Calculated properties

Compound	Space group	Case	Theory	Result	experiment
tetragonal In2Al3As5	I-4m2, No. 119	+1.5% [100]/[001] shear strain	PBEsol	average distance from each atom to its closest neighbor 2.496 Å; minimum distance from Al to its nearest neighbors 2.464 Å; maximum first-shell bond length around aluminum 2.490 Å	-
ScNbSe6	-	two-dimensional structure	PBEsol	average distance from each atom to its closest neighbor 2.552 Å; distance between the outermost atomic planes 6.490 Å; a 3.479 Å; b-axis lattice constant 5.236 Å; average nearest-neighbor distance at the 8-coordinate Sc site 2.751 Å	-
SnGeHf2O6	-	two-dimensional structure, in-plane ε_xx = ε_yy = +1%	r2SCAN	average distance from each atom to its closest neighbor 2.051 Å; distance between the outermost atomic planes 4.188 Å; minimum distance from Ge to its nearest neighbors 1.997 Å; maximum first-shell bond length around germanium 1.997 Å	-
hexagonal diamond elemental silicon	P63/mmc, No. 194	under biaxial strain of +1% in the (10-10) plane, other dimensions fixed	PBE	average distance from each atom to its closest neighbor 2.372 Å; minimum distance from Si to its nearest neighbors 2.372 Å; maximum first-shell bond length around silicon 2.401 Å	-
tetragonal GePbO2	P4mm, No. 99	-	rev-vdW-DF2	average distance from each atom to its closest neighbor 2.150 Å; a 3.782 Å; unit cell dimension c 4.616 Å; average nearest-neighbor distance at the 4-coordinate Ge site 2.084 Å	-
HfSSe	-	two-dimensional structure	LDA	average distance from each atom to its closest neighbor 2.551 Å; distance between the outermost atomic planes 2.996 Å; a 3.619 Å; average nearest-neighbor distance at the 6-coordinate Hf site 2.573 Å	-
monoclinic HgMnS2	Cm, No. 8	under biaxial strain of -2.4% in the (001) plane, other dimensions fixed	PBE	average distance from each atom to its closest neighbor 2.393 Å; minimum distance from S to its nearest neighbors 2.343 Å; maximum first-shell bond length around sulfur 2.554 Å	-
orthorhombic TiV2NbO8	Cmm2, No. 35	uniaxial ε_[001] = -3%, ε_⊥ = 0	PBEsol	average distance from each atom to its closest neighbor 1.910 Å; minimum distance from Ti to its nearest neighbors 1.930 Å; maximum first-shell bond length around titanium 1.959 Å	-
orthorhombic BiSbO4 (bismuth antimonate)	Cmmm, No. 65	constrained to the BiVO4 lattice	r2SCAN	average distance from each atom to its closest neighbor 1.984 Å; average nearest-neighbor distance at the 6-coordinate Sb site 1.965 Å	-
monoclinic In2GaAlAs4	Cm, No. 8	+1.5% [100]/[010] shear strain	PBE	average distance from each atom to its closest neighbor 2.532 Å; minimum distance from In to its nearest neighbors 2.646 Å; maximum first-shell bond length around indium 2.679 Å	-
Cu2ZnO4	I41/amd	+2% biaxial strain in the (110) plane, other dimensions held	PBE	average distance from each atom to its closest neighbor 1.888 Å; minimum distance from Cu to its nearest neighbors 1.869 Å; maximum first-shell bond length around copper 1.873 Å	-
Sn2STe	R-3m	on the lattice of Pb2STe	PBEsol	average distance from each atom to its closest neighbor 3.032 Å; average nearest-neighbor distance at the 6-coordinate Sn site 3.087 Å	-
cubic RuGa	Pm-3m, No. 221	constrained to the RuSi lattice	PBEsol	average distance from each atom to its closest neighbor 2.521 Å; average nearest-neighbor distance at the 8-coordinate Ga site 2.521 Å	-
hexagonal Mn3Ir	P63/mmc, No. 194	uniaxial ε_[1-100] = +4.5%, ε_⊥ = 0	PBE	average distance from each atom to its closest neighbor 2.473 Å; minimum distance from Mn to its nearest neighbors 2.425 Å; maximum first-shell bond length around manganese 2.889 Å	-
Sn2Si3O10	C2	on the lattice of Ge2Si3O10	r2SCAN	average distance from each atom to its closest neighbor 1.677 Å; average nearest-neighbor distance at the 4-coordinate Sn site 1.927 Å	-
orthorhombic InGaAl4As6	C222, No. 21	under biaxial strain of +2.4% in the (001) plane, other dimensions fixed	r2SCAN	average distance from each atom to its closest neighbor 2.512 Å; minimum distance from In to its nearest neighbors 2.647 Å; maximum first-shell bond length around indium 2.647 Å	-
Ni2In-type Cu2In	-	-	PBE	average distance from each atom to its closest neighbor 2.609 Å; a 4.460 Å; unit cell dimension c 5.353 Å; average first-shell bond length around the Cu site 2.827 Å	a = 4.278, c = 5.249 Å (Ni2In type)
orthorhombic HfZr3O8	Amm2, No. 38	+3.6% [001]/[010] shear strain	PBEsol	average distance from each atom to its closest neighbor 2.068 Å; minimum distance from O to its nearest neighbors 2.056 Å; maximum first-shell bond length around oxygen 2.601 Å	-
orthorhombic TiNbTa2Si8	C222, No. 21	under biaxial strain of -3.6% in the (010) plane, other dimensions fixed	PBE	average distance from each atom to its closest neighbor 2.464 Å; minimum distance from Ti to its nearest neighbors 2.487 Å; maximum first-shell bond length around titanium 3.183 Å	-
TiBiFe2O6	R3	+2% biaxial strain in the (0001) plane, other dimensions held	PBEsol	average distance from each atom to its closest neighbor 2.005 Å; minimum distance from Bi to its nearest neighbors 2.308 Å; maximum first-shell bond length around bismuth 2.462 Å	-
orthorhombic PbS (lead monosulfide)	Immm, No. 71	constrained to the SnS lattice	rev-vdW-DF2	average distance from each atom to its closest neighbor 2.848 Å; average nearest-neighbor distance at the 3-coordinate Pb site 2.884 Å	-
pyrite-type tin(IV) oxide	-	under biaxial strain of +2% in the (111) plane, other dimensions fixed	PBE	average distance from each atom to its closest neighbor 2.130 Å; minimum distance from O to its nearest neighbors 2.123 Å; maximum first-shell bond length around oxygen 2.155 Å	-
ScTaO4	P2/c	on the lattice of YTaO4	PBE	average distance from each atom to its closest neighbor 2.003 Å; average nearest-neighbor distance at the 8-coordinate Sc site 2.447 Å	-
cubic AlGa3Bi4	P-43m, No. 215	constrained to the AlGa3Sb4 lattice	PBE	average distance from each atom to its closest neighbor 2.693 Å; average nearest-neighbor distance at the 4-coordinate Bi site 2.694 Å	-